First-principles data

reaction of MoOF4 with N2H4 to form MoO(NH2NH)F3 and HF in the gas phase
functional: transition-state theory with Eckart tunneling on ωB97M-V//ωB97X-D3(BJ)
remark: this method missed its lab check on rates
decadic logarithm of the reaction rate constant in cm³ per molecule per second at 100 °C in the high-pressure limit: -14.9
decadic logarithm of the reaction rate constant in cm³ per molecule per second at 200 °C in the high-pressure limit: -14.8
decadic logarithm of the reaction rate constant in cm³ per molecule per second at 300 °C in the high-pressure limit: -14.8
decadic logarithm of the reaction rate constant in cm³ per molecule per second at 400 °C in the high-pressure limit: -14.7

breakdown of CHNH2 already adsorbed on cobalt (0001) into NH2* and CH*
functional: harmonic transition-state theory on rev-vdW-DF2
remark: this method missed its lab check on barriers
log₁₀ of the forward rate constant kf (s⁻¹) at 200 °C: 5.7
log₁₀ of the forward rate constant kf (s⁻¹) at 300 °C: 7.1
log₁₀ of the forward rate constant kf (s⁻¹) at 400 °C: 8.1
log10 of the reverse rate coefficient in s⁻¹ per surface site at 300 °C, for unit coverages of the reacting species: 2.1

pristine rhodium (111) substrate, F atom (bonded to 3 Rh of the surface; one of 2 alike) of reacted NF3 (split into N (on Rh) and 3 × F (on Rh)), θ = 1.01 nm⁻²
functional: r2SCAN ΔSCF on r2SCAN+rVV10 geometries
remark: not checked against measurements; other products may be lower
F 1s BE shift (after adding the work function of the surface without adsorbates, reference: F attached to N in NF3 vapor): -7.03 eV
initial-state F 1s chemical shift referenced to N-bonded F in the free NF3 molecule, after adding the surface's pre-adsorption work function: -2.68 eV
final-state component ΔE_final of the F 1s shift from F bonded to N in NF3 gas, after addition of the work function of the surface without adsorbate: -4.35 eV

acetylacetone (enol) adsorbed on chlorinated rutile TiO2(110), with 2.6 terminal Cl and 2.6 bridging Cl per nm², molecularly adsorbed at 0.87 per nm²
functional: HSE06-D3//r2SCAN+rVV10
remark: not checked against measurements; depends on the slab's thickness
adsorption energy, negative when adsorption is favourable: -1.61 eV

near-interface Si dangling bond backed by three Si, HfO2 on Si(001), 0.7 Å into the Si from interface 2, the lower (001) face of Si against HfO2, total charge +1, reaction: Si-H + H in a bond of the channel → bare Si + H2
functional: r²SCAN
remark: one path at one site in one model; the same calculation in HSE06 missed its lab check
forward barrier height: 0.92 eV
back-reaction barrier, Eb,rev: 0.44 eV
energy change of the reaction (products minus reactants): 0.47 eV

wz-Al0.67Sc0.33N with a cation-site Gd concentration of 12.5%, fully relaxed, one Al26Sc16Gd6N48 SQS, lowest unconstrained polarization switching pathway found for 48 f.u.
functional: r²SCAN
remark: not checked against measurements
barrier height for polarization switching: 53.3 meV per formula unit

Pca2₁ Hf0.5Zr0.5O2 with 6.25% Co on cation sites, compensated by vacancies on 3.12% of O sites, zero external stress, single Hf15Zr15Co2O62 SQS cell, concerted ferroelectric switching by O migration across the cation layers via Pbcm
functional: HSE06 on r2SCAN+rVV10 geometries
calculated bandgap energy (at the transition state): 3.6 eV

gaseous SnH3(NiPr2), name: (diisopropylamido)trihydridotin
functional: PBE0-D3(BJ)//ωB97X-D3(BJ)
remark: not checked against measurements; the ion is at best metastable
adiabatic electron affinity: -0.19 eV
vertical photodetachment energy of the anion: 1.19 eV